compound  symmetry  system  functional  specific surface energy [J m⁻²]
Lu2MoO6 (1 0 1)  I-42m  d_slab = 15.4 Å  PBEsol  0.9